When gaseous PtHMe3⁺ (doublet, cation of: hydridotrimethylplatinum) is calculated with ωB97X-D3(BJ), the largest C-Pt-H angle is 100 degrees.